Simulation summary

indium gallium oxide (amorphous, 1 In per 2 Ga), In atom (neighbours O at 1.99, 2.04 and 2.10 Å; nearest metal Ga at 2.82 Å; 2.17 Å from the defect) with the most spin in its sphere at an O vacancy (charge +1; the missing O was bonded to 1 In and 2 Ga; nearest metals Ga at 1.5 Å, Ga at 2.1 Å, In at 2.2 Å, Ga at 3.4 Å and Ga at 3.4 Å) by LAK on r²SCAN geometries (remark: a learned potential made the glass; this form is never the stable one in HSE06) -> atomic s spin population ρ_s in the PAW sphere 0.059 electrons, p spin population ρ_p inside the atom's PAW sphere 0.097 electrons, l = 2 spin population in the atom's PAW augmentation sphere 0.006 electrons
amorphous Ga2O3, Ga atom (neighbours O at 1.82, 1.88 and 1.88 Å; nearest metal Ga at 3.15 Å; 1.83 Å from the defect) with the most spin in its sphere at an O vacancy (charge +1; the missing O was bonded to 3 Ga; nearest metals Ga at 1.8 Å, Ga at 1.9 Å, Ga at 2.2 Å, Ga at 3.4 Å and Ga at 3.5 Å) by LAK on r²SCAN geometries (remark: a learned potential made the glass; this form is never the stable one in HSE06) -> atomic s spin population ρ_s in the PAW sphere 0.130 electrons, p spin population ρ_p inside the atom's PAW sphere 0.116 electrons, l = 2 spin population in the atom's PAW augmentation sphere 0.005 electrons
amorphous phase of InGaZnO4 (3 K/ps quench), Ga atom (neighbours O at 1.83, 1.84, 1.84 and 1.92 Å; nearest metal Zn at 3.16 Å; 2.75 Å from the defect) at interstitial H (charge 0; as H on metal; nearest metals Zn at 1.8 Å, Ga at 2.7 Å, Zn at 2.8 Å, Ga at 3.1 Å and Ga at 3.2 Å) by HSE06 on r²SCAN geometries (remark: a learned potential made the glass; this form is never the stable one in HSE06) -> atomic s spin population ρ_s in the PAW sphere -0.001 electrons, p spin population ρ_p inside the atom's PAW sphere -0.002 electrons, l = 2 spin population in the atom's PAW augmentation sphere 0.000 electrons
gallium zinc oxide (amorphous, 5 Ga per 1 Zn), H atom (no metal; nearest O at 2.31 and 2.46 Å) with the most spin in its sphere at an O vacancy holding two H (charge +1; as unbonded H and H on metal; the missing O was bonded to 3 Ga; nearest metals Ga at 1.7 Å, Ga at 2.1 Å, Ga at 2.5 Å, Ga at 3.0 Å and Ga at 3.4 Å) by LAK on r²SCAN geometries (remark: a learned potential made the glass; this form is never the stable one in HSE06) -> atomic s spin population ρ_s in the PAW sphere 0.338 electrons
amorphous multicomponent oxide with In, Ga and Zn cations in a mole ratio of 1:4:1, In atom (neighbours O at 2.11, 2.20, 2.20, 2.23, 2.24 and 2.33 Å; nearest metal Ga at 3.26 Å; 4.68 Å from the defect) at an O vacancy (charge +1; the missing O was bonded to 1 In, 2 Ga and 1 Zn; nearest metals In at 2.1 Å, Ga at 2.4 Å, Zn at 2.6 Å, Ga at 2.8 Å and Zn at 3.2 Å) by LAK on r²SCAN geometries (remark: a learned potential made the glass; this form is never the stable one in HSE06) -> atomic s spin population ρ_s in the PAW sphere 0.003 electrons, p spin population ρ_p inside the atom's PAW sphere -0.001 electrons, l = 2 spin population in the atom's PAW augmentation sphere 0.000 electrons
amorphous multicomponent oxide with In, Ga and Zn cations in a mole ratio of 1:2:1, In atom (neighbours O at 2.10, 2.10, 2.11, 2.13 and 2.20 Å; nearest metal Ga at 2.98 Å; 5.59 Å from the defect) at an O vacancy holding one H (charge 0; as H on metal; the missing O was bonded to 1 In, 1 Ga and 1 Zn; nearest metals Ga at 1.8 Å, In at 2.1 Å, Zn at 2.5 Å, Ga at 2.9 Å and Zn at 3.1 Å) by r2SCAN (remark: a learned potential made the glass; it may ionize in a larger cell; this form is never the stable one in HSE06) -> atomic s spin population ρ_s in the PAW sphere 0.007 electrons, p spin population ρ_p inside the atom's PAW sphere 0.004 electrons, l = 2 spin population in the atom's PAW augmentation sphere 0.001 electrons
amorphous multicomponent oxide with In, Ga and Zn cations in a mole ratio of 1:1:2, Zn atom (neighbours O at 1.99, 2.03, 2.05 and 2.07 Å; H at 1.71 Å; nearest metal Zn at 2.91 Å; 1.71 Å from the defect) at interstitial H (charge 0; as H on metal; nearest metals Zn at 1.7 Å, Zn at 1.7 Å, Ga at 2.7 Å, Zn at 3.1 Å and In at 3.2 Å) by r2SCAN (remark: a learned potential made the glass; the structure isn't a minimum in HSE06; this form is never the stable one in HSE06) -> atomic s spin population ρ_s in the PAW sphere -0.006 electrons, p spin population ρ_p inside the atom's PAW sphere 0.003 electrons, l = 2 spin population in the atom's PAW augmentation sphere 0.064 electrons
amorphous In-Ga-Zn oxide (In:Ga:Zn = 1:3:6), In atom (neighbours O at 2.07, 2.16, 2.29 and 2.63 Å; nearest metal Zn at 3.20 Å; 2.04 Å from the defect) with the most spin in its sphere at an O vacancy (charge +1; the missing O was bonded to 1 In and 2 Zn; nearest metals In at 2.0 Å, Zn at 2.5 Å, Zn at 2.9 Å, Zn at 2.9 Å and Zn at 3.0 Å) by r2SCAN (remark: a learned potential made the glass; it may ionize in a larger cell; this form is never the stable one in HSE06) -> atomic s spin population ρ_s in the PAW sphere 0.182 electrons, p spin population ρ_p inside the atom's PAW sphere 0.076 electrons, l = 2 spin population in the atom's PAW augmentation sphere -0.003 electrons
indium zinc oxide (amorphous, 1 In per 1 Zn), In atom (neighbours O at 2.04, 2.16, 2.31 and 2.41 Å; nearest metal Zn at 3.22 Å; 1.83 Å from the defect) with the most spin in its sphere at an O vacancy (charge +1; the missing O was bonded to 1 In and 3 Zn; nearest metals In at 1.8 Å, Zn at 1.9 Å, Zn at 2.2 Å, Zn at 2.6 Å and Zn at 3.3 Å) by r2SCAN (remark: a learned potential made the glass; it may ionize in a larger cell; this form is never the stable one in HSE06) -> atomic s spin population ρ_s in the PAW sphere 0.115 electrons, p spin population ρ_p inside the atom's PAW sphere 0.072 electrons, l = 2 spin population in the atom's PAW augmentation sphere 0.001 electrons
amorphous multicomponent oxide with In, Ga and Zn cations in a mole ratio of 3:1:1, In atom (neighbours O at 2.10, 2.11, 2.19, 2.21, 2.22 and 2.33 Å; nearest metal In at 3.00 Å; 3.0 Å from the defect) at interstitial H (charge 0; as H on metal; nearest metals Zn at 1.7 Å, Zn at 2.0 Å, In at 2.9 Å, In at 3.0 Å and In at 3.2 Å) by HSE06 on r²SCAN geometries (remark: a learned potential made the glass; the structure isn't a minimum in HSE06; this form is never the stable one in HSE06) -> atomic s spin population ρ_s in the PAW sphere -0.002 electrons, p spin population ρ_p inside the atom's PAW sphere -0.002 electrons, l = 2 spin population in the atom's PAW augmentation sphere 0.000 electrons
amorphous In-Ga-Zn oxide (In:Ga:Zn = 1:1:4), O atom (neighbours Ga at 1.85 Å (which has 3 O), Zn at 1.92 Å (4 O), In at 2.14 Å (6 O); 3.21 Å from the defect) at an O vacancy (charge +1; the missing O was bonded to 1 Ga and 2 Zn; nearest metals Zn at 1.8 Å, Ga at 1.9 Å, Zn at 2.3 Å, Zn at 3.5 Å and Zn at 3.6 Å) by r2SCAN (remark: a learned potential made the glass; this form is never the stable one in HSE06) -> atomic s spin population ρ_s in the PAW sphere 0.003 electrons, p spin population ρ_p inside the atom's PAW sphere 0.053 electrons
gallium zinc oxide (amorphous, 1 Ga per 5 Zn), O atom (neighbours Zn at 1.95 Å (which has 4 O), Zn at 1.97 Å (4 O), Zn at 1.99 Å (3 O), Zn at 2.04 Å (4 O); 3.16 Å from the defect) at an O vacancy (charge +1; the missing O was bonded to 1 Ga and 2 Zn; nearest metals Zn at 1.7 Å, Zn at 1.8 Å, Ga at 2.5 Å, Zn at 2.7 Å and Zn at 2.8 Å) by LAK on r²SCAN geometries (remark: a learned potential made the glass; this form is never the stable one in HSE06) -> atomic s spin population ρ_s in the PAW sphere 0.004 electrons, p spin population ρ_p inside the atom's PAW sphere 0.051 electrons
amorphous multicomponent oxide with In, Ga and Zn cations in a mole ratio of 5:1:6, Zn atom (neighbours O at 1.99, 1.99, 2.00 and 2.05 Å; H at 1.96 Å; nearest metal Ga at 2.77 Å; 1.96 Å from the defect) at an O vacancy holding two H (charge +1; as two H on metals; the missing O was bonded to 4 Zn; nearest metals Zn at 1.8 Å, Zn at 1.9 Å, Zn at 1.9 Å, Zn at 2.1 Å and Ga at 3.5 Å) by HSE06 on r²SCAN geometries (remark: a learned potential made the glass; the structure isn't a minimum in HSE06; this form is never the stable one in HSE06) -> atomic s spin population ρ_s in the PAW sphere -0.002 electrons, p spin population ρ_p inside the atom's PAW sphere 0.003 electrons, l = 2 spin population in the atom's PAW augmentation sphere 0.017 electrons
amorphous In-Ga-Zn oxide (In:Ga:Zn = 3:2:1), H atom (neighbours Ga at 1.57 Å (which has 3 O), Zn at 1.93 Å (4 O); nearest O at 2.43 and 2.63 Å) at an O vacancy holding one H (charge 0; as H on metal; the missing O was bonded to 1 Ga and 3 Zn; nearest metals Zn at 1.7 Å, Ga at 1.8 Å, Zn at 2.0 Å, In at 3.2 Å and Ga at 3.5 Å) by r2SCAN (remark: a learned potential made the glass; this form is never the stable one in HSE06) -> atomic s spin population ρ_s in the PAW sphere 0.001 electrons
amorphous multicomponent oxide with In, Ga and Zn cations in a mole ratio of 1:3:2, H atom (neighbours Zn at 1.77 Å (which has 4 O); nearest O at 2.46 and 2.54 Å) with the most spin in its sphere at interstitial H (charge 0; as H on metal; nearest metals Zn at 1.8 Å, Ga at 2.4 Å, Ga at 2.6 Å, Ga at 3.1 Å and Ga at 3.3 Å) by LAK on r²SCAN geometries (remark: a learned potential made the glass; this form is never the stable one in HSE06) -> atomic s spin population ρ_s in the PAW sphere 0.284 electrons
amorphous multicomponent oxide with In, Ga and Zn cations in a mole ratio of 2:1:1, In atom (neighbours O at 2.06, 2.09, 2.15, 2.22 and 2.57 Å; nearest metal Ga at 3.23 Å; 4.42 Å from the defect) at an O vacancy (charge +1; the missing O was bonded to 3 In and 1 Zn; nearest metals In at 2.0 Å, Zn at 2.1 Å, In at 2.3 Å, In at 2.3 Å and In at 3.7 Å) by LAK on r²SCAN geometries (remark: a learned potential made the glass; it may ionize in a larger cell; this form is never the stable one in HSE06) -> atomic s spin population ρ_s in the PAW sphere 0.011 electrons, p spin population ρ_p inside the atom's PAW sphere 0.006 electrons, l = 2 spin population in the atom's PAW augmentation sphere 0.000 electrons
amorphous multicomponent oxide with In, Ga and Zn cations in a mole ratio of 4:2:3, In atom (neighbours O at 2.07, 2.09, 2.13, 2.20 and 2.29 Å; H at 2.38 Å; nearest metal In at 2.92 Å; 2.38 Å from the defect) at interstitial H (charge 0; as H on metal; nearest metals Zn at 1.7 Å, In at 2.4 Å, Zn at 3.0 Å, In at 3.2 Å and Zn at 3.2 Å) by HSE06 on r²SCAN geometries (remark: a learned potential made the glass; the structure isn't a minimum in HSE06; this form is never the stable one in HSE06) -> atomic s spin population ρ_s in the PAW sphere -0.004 electrons, p spin population ρ_p inside the atom's PAW sphere 0.001 electrons, l = 2 spin population in the atom's PAW augmentation sphere 0.007 electrons
indium gallium oxide (amorphous, 1 In per 5 Ga), O atom (neighbours Ga at 1.89 Å (which has 4 O), Ga at 1.96 Å (5 O), Ga at 2.07 Å (5 O); 2.37 Å from the defect) at an O vacancy (charge +1; the missing O was bonded to 3 Ga; nearest metals Ga at 1.5 Å, Ga at 1.9 Å, Ga at 2.1 Å, Ga at 3.2 Å and Ga at 3.5 Å) by LAK on r²SCAN geometries (remark: a learned potential made the glass; this form is never the stable one in HSE06) -> atomic s spin population ρ_s in the PAW sphere 0.007 electrons, p spin population ρ_p inside the atom's PAW sphere 0.082 electrons
amorphous Ga-Zn oxide (Ga:Zn = 2:1), Ga atom (neighbours O at 1.87, 1.93, 1.98 and 2.02 Å; H at 1.79 Å; nearest metal Ga at 2.83 Å; 1.74 Å from the defect) at an O vacancy holding one H (charge 0; as H on metal; the missing O was bonded to 3 Ga; nearest metals Ga at 1.7 Å, Ga at 1.7 Å, Ga at 2.0 Å, Ga at 3.3 Å and Zn at 3.4 Å) by LAK on r²SCAN geometries (remark: a learned potential made the glass; this form is never the stable one in HSE06) -> atomic s spin population ρ_s in the PAW sphere 0.003 electrons, p spin population ρ_p inside the atom's PAW sphere 0.009 electrons, l = 2 spin population in the atom's PAW augmentation sphere 0.010 electrons
indium zinc oxide (amorphous, 1 In per 3 Zn), In atom (neighbours O at 2.12, 2.16, 2.21, 2.23, 2.28 and 2.28 Å; nearest metal Zn at 3.05 Å; 3.59 Å from the defect) at an O vacancy (charge +1; the missing O was bonded to 2 In and 1 Zn; nearest metals Zn at 1.8 Å, In at 2.2 Å, In at 2.3 Å, Zn at 3.2 Å and Zn at 3.3 Å) by r2SCAN (remark: a learned potential made the glass; it may ionize in a larger cell; this form is never the stable one in HSE06) -> atomic s spin population ρ_s in the PAW sphere 0.002 electrons, p spin population ρ_p inside the atom's PAW sphere 0.000 electrons, l = 2 spin population in the atom's PAW augmentation sphere 0.000 electrons
indium zinc oxide (amorphous, 2 In per 1 Zn), In atom (neighbours O at 2.08, 2.08, 2.16 and 2.29 Å; H at 1.81 Å; nearest metal In at 2.99 Å; 1.81 Å from the defect) at an O vacancy holding one H (charge 0; as H on metal; the missing O was bonded to 3 In; nearest metals In at 1.7 Å, Zn at 2.4 Å, In at 2.5 Å, Zn at 2.5 Å and Zn at 3.2 Å) by HSE06 on r²SCAN geometries (remark: a learned potential made the glass; the structure isn't a minimum in HSE06; it may ionize in a larger cell; this form is never the stable one in HSE06) -> atomic s spin population ρ_s in the PAW sphere -0.005 electrons, p spin population ρ_p inside the atom's PAW sphere 0.003 electrons, l = 2 spin population in the atom's PAW augmentation sphere 0.010 electrons
indium zinc oxide (amorphous, 1 In per 2 Zn), Zn atom (neighbours O at 1.86 and 1.89 Å; nearest metal In at 3.01 Å; 1.89 Å from the defect) at an O vacancy (charge +1; the missing O was bonded to 1 In and 3 Zn; nearest metals Zn at 1.9 Å, Zn at 2.5 Å, In at 2.5 Å, Zn at 2.7 Å and Zn at 3.0 Å) by HSE06 on r²SCAN geometries (remark: a learned potential made the glass; this form is never the stable one in HSE06) -> atomic s spin population ρ_s in the PAW sphere 0.059 electrons, p spin population ρ_p inside the atom's PAW sphere 0.050 electrons, l = 2 spin population in the atom's PAW augmentation sphere 0.008 electrons
amorphous multicomponent oxide with In, Ga and Zn cations in a mole ratio of 3:1:2, In atom (neighbours O at 2.05, 2.06, 2.10 and 2.15 Å; nearest metal Zn at 3.22 Å; 5.03 Å from the defect) at an O vacancy (charge +1; the missing O was bonded to 2 In and 1 Ga; nearest metals In at 1.9 Å, In at 2.1 Å, Ga at 2.3 Å, In at 3.3 Å and In at 3.7 Å) by LAK on r²SCAN geometries (remark: a learned potential made the glass; it may ionize in a larger cell; this form is never the stable one in HSE06) -> atomic s spin population ρ_s in the PAW sphere 0.002 electrons, p spin population ρ_p inside the atom's PAW sphere 0.001 electrons, l = 2 spin population in the atom's PAW augmentation sphere 0.000 electrons
amorphous multicomponent oxide with In, Ga and Zn cations in a mole ratio of 2:3:1, Ga atom (neighbours O at 1.82, 1.84 and 1.85 Å; nearest metal In at 2.96 Å; 2.19 Å from the defect) at an O vacancy holding one H (charge 0; as H on metal; the missing O was bonded to 2 In and 2 Ga; nearest metals In at 1.7 Å, Zn at 1.8 Å, Ga at 2.2 Å, Ga at 3.2 Å and Ga at 3.6 Å) by HSE06 on r²SCAN geometries (remark: a learned potential made the glass; it may ionize in a larger cell; this form is never the stable one in HSE06) -> atomic s spin population ρ_s in the PAW sphere 0.034 electrons, p spin population ρ_p inside the atom's PAW sphere 0.056 electrons, l = 2 spin population in the atom's PAW augmentation sphere 0.021 electrons
indium gallium oxide (amorphous, 3 In per 1 Ga), O atom (neighbours In at 2.04 Å (which has 4 O), In at 2.12 Å (5 O), In at 2.22 Å (6 O); 2.57 Å from the defect) at an O vacancy (charge +1; the missing O was bonded to 3 In and 1 Ga; nearest metals Ga at 1.9 Å, In at 2.1 Å, In at 2.4 Å, In at 2.5 Å and In at 3.7 Å) by HSE06 on r²SCAN geometries (remark: a learned potential made the glass; this form is never the stable one in HSE06) -> atomic s spin population ρ_s in the PAW sphere 0.007 electrons, p spin population ρ_p inside the atom's PAW sphere 0.063 electrons
gallium zinc oxide (amorphous, 1 Ga per 2 Zn), O atom (neighbours Zn at 1.89 Å (which has 3 O), Zn at 2.00 Å (4 O), Zn at 2.05 Å (5 O), Zn at 2.08 Å (5 O); 2.73 Å from the defect) at an O vacancy (charge +1; the missing O was bonded to 1 Ga and 3 Zn; nearest metals Zn at 1.6 Å, Zn at 1.9 Å, Zn at 2.2 Å, Ga at 3.2 Å and Zn at 3.2 Å) by r2SCAN (remark: a learned potential made the glass; this form is never the stable one in HSE06) -> atomic s spin population ρ_s in the PAW sphere 0.006 electrons, p spin population ρ_p inside the atom's PAW sphere 0.068 electrons
amorphous Ga-Zn oxide (Ga:Zn = 1:1), Ga atom (neighbours O at 1.78, 1.84 and 1.87 Å; nearest metal Zn at 2.71 Å; 1.93 Å from the defect) with the most spin in its sphere at an O vacancy holding two H (charge +1; as H2; the missing O was bonded to 2 Ga and 2 Zn; nearest metals Ga at 1.9 Å, Zn at 2.4 Å, Zn at 3.0 Å, Zn at 3.0 Å and Ga at 3.1 Å) by r2SCAN (remark: a learned potential made the glass; this form is never the stable one in HSE06) -> atomic s spin population ρ_s in the PAW sphere 0.068 electrons, p spin population ρ_p inside the atom's PAW sphere 0.078 electrons, l = 2 spin population in the atom's PAW augmentation sphere 0.014 electrons